Q: What does B3PW91 give for Fe6Nb6SO23 in P1 (remark: not the ground state)?
A: The largest spin moment on one atom is 4.193 μB.

Task: estimate the SCAN+rVV10 result for the (010) facet of CsLiCdO2 in P-1, triclinic (16.9 Å film) (remark: doubtful: it includes the strain energy of another functional's geometry).
Answer: surface energy 0.7 J/m²

Q: What does DFT-PBEsol give for RuCoCu2 in P4/mmm, tetragonal?
A: The density of states within about 0.4 eV of the Fermi level is 1.176 states/eV per atom, the spin polarisation near the Fermi level is -34.32 % and the largest spin moment on one atom is 1.729 μB.

Q: What does DFT-r2SCAN give for RbC3O3 in C2/m, monoclinic?
A: The onset of strong absorption (10 per μm) is 1.269 eV, the reflectance at 589 nm is 47.36 %, the refractive index at 589 nm is 0.873, the extinction coefficient at 589 nm is 1.768, the refractive index at 193 nm is 1.314 and the extinction coefficient at 193 nm is 0.026.

Q: What does DFT-HSE06 give for the point defect Tl(In) in Ba2InReO6 in Fm-3m, cubic (1 in 4)?
A: The net spin moment of the cell is 6 μB and the largest spin moment on one atom is 1.760 μB.

Q: What does rVV10 give for Si2S3Se in Cm?
A: The formation energy is -0.6 eV per atom.

Task: estimate the DFT-HSE06 result for tolovkite (IrSbS) in P213.
Answer: calculated band gap 2.2 eV

Q: What does DFT-r2SCAN give for a neutral P-on-Fe antisite (11-fold site) in ZrFe6P4 in P-6m2 (33-atom cell)?
A: The density of states within about 0.4 eV of the Fermi level is 0.492 states/eV per atom.

Q: What does DFT-HSE06 give for WIr in P4/mmm?
A: The density of states within about 0.2 eV of the Fermi level is 0.324 states/eV per atom and the mean Fermi velocity is 9.936 10⁵ m/s.

Q: What does DFT-r2SCAN give for the (001) surface of BaCa2Sn in Cmcm (18.0 Å film)?
A: The density of states within about 0.2 eV of the Fermi level is 0.778 states/eV per atom.

Q: What does DFT-r2SCAN give for Nb2CoSi2 in Immm?
A: The elastic Debye temperature is 605.1 K.

Task: estimate the optB88-vdW result for CaZnIn5 in P4/mmm, tetragonal.
Answer: density of states within about 0.4 eV of the Fermi level 0.428 states/eV per atom

Q: What does r2SCAN+D3(BJ) give for the neutral point defect Ag(Mg) in MgY2Ag5 in I4/mmm, tetragonal (32-atom cell)?
A: The density of states within about 0.4 eV of the Fermi level is 0.484 states/eV per atom.

Q: What does BLYP give for the point defect Ir(Si) in cubic CaSiO3 perovskite (1 in 7) (remark: doubtful: it includes the strain energy of another functional's geometry)?
A: The substitution energy is 6.8 eV.

Task: estimate the DFT-r2SCAN result for a neutral H interstitial in Zr5Ge4 in P63/mcm (36-atom cell, Zr-rich).
Answer: formation energy 0.0 eV

Task: estimate the PET-OMAD-S (machine-learned potential) result for Cd2HgS3 in Cmc21, orthorhombic.
Answer: volume 25 Å³ per atom

Q: What does r2SCAN+SOC give for the neutral point defect W(Ta) (site 3 of 3) in Ta5WAl2C4 in P-3m1, trigonal (48-atom cell)?
A: The density of states within about 0.4 eV of the Fermi level is 0.322 states/eV per atom.

Task: estimate the DFT-HSE06 result for Mg4Cd2Y3Ag3 in Imm2, orthorhombic.
Answer: calculated band gap 0.0 eV

Task: estimate the DFT-PBEsol result for CdZn2STe2 in Imm2, orthorhombic.
Answer: formation energy -0.5 eV per atom

Q: What does DFT-PBEsol give for the (10-11) surface of MgAg3In3 in R-3 (12.7 Å film)?
A: The density of states within about 0.2 eV of the Fermi level is 0.378 states/eV per atom.

Q: What does DFT-PBEsol give for the (001) facet of Ir2Ni8Zn in C2/m, monoclinic (10.9 Å film)?
A: The net magnetic moment is 0.5 μB per atom.

Task: estimate the HISS result for a slab model of the (11-20) surface of MgTi3O6 (about 8 Å thick (on the ordered crystal's own axes)).
Answer: electron affinity 3.7 eV

Q: What does DFT-PBEsol give for the (101) facet of MgSc4Ag5 in P4/mmm, tetragonal (9.8 Å film)?
A: The calculated band gap is 0.0 eV.

Task: estimate the DFT-PBEsol result for the neutral point defect V(Rh) in ZrRh2Cu in P4/mmm, tetragonal (32-atom cell) (remark: doubtful).
Answer: density of states within about 0.4 eV of the Fermi level 0.732 states/eV per atom